Calculated properties

## Cd1 O6 Ta2 in Cc
r2SCAN meta-GGA results
mean atomic volume: 12.8 Å3/atom

## Ag1 Fe2 Na1 O4 in P63/mmc
r²SCAN+U results
largest atomic magnetic moment: 4.01 μB
magnetization: 0.00 T
energy advantage of parallel spin alignment over the best alternative arrangement: -3 meV per magnetic atom

## O1 S1 Sn2 in Pmc21
optB86b-vdW results
theoretical density: 5.21 g/cm^3

## cubic double perovskite Ba2CaMoO6
r²SCAN+rVV10 results
net magnetization: 0.00 μB per atom

## La3 Ni2 O6 in I4/mmm
r2SCAN meta-GGA results
theoretical density: 6.90 g/cm^3
formation energy with respect to competing phases: 53 meV/atom
crystal binding energy relative to isolated atoms: 6.25 eV/atom
density of states at the Fermi energy: 0.18 per eV per atom

## Ni1 Rb2 Sb2 in Cmcm
r²SCAN+rVV10 results
theoretical density: 4.73 g/cm^3
formation energy with respect to competing phases: 33 meV/atom
crystal binding energy relative to isolated atoms: 2.85 eV/atom

## Mn2B in P-62m
r2SCAN meta-GGA results
theoretical density: 6.95 g/cm^3
crystal binding energy relative to isolated atoms: 4.43 eV/atom
density of states at the Fermi energy: 0.457 per eV per atom
experiment: Mn2B (phase not stated): density = 7.2 g/cm³

## Cu1 Fe1 La1 O5 Sr1 in Pmm2
r²SCAN+U results
ΔHf: -2.44 eV/atom